DFT results

harmonic transition-state theory on r2SCAN+rVV10//rev-vdW-DF2 predicts that the reaction MoF6* + Al* → MoF5* + AlF* on Mo(110) (remark: the same calculation in rev-vdW-DF2 missed its lab check on barriers; an adsorbed state has a lower form, perhaps behind a barrier; the barrier may be too low, as DFT didn't follow the whole path) has a log10 of the forward rate constant in s⁻¹ (200 °C, per site at unit coverages) of 9.9, a log10 of the forward rate constant in s⁻¹ (300 °C, per site at unit coverages) of 10.4 and a log10 of the forward rate constant in s⁻¹ (400 °C, per site at unit coverages) of 10.8.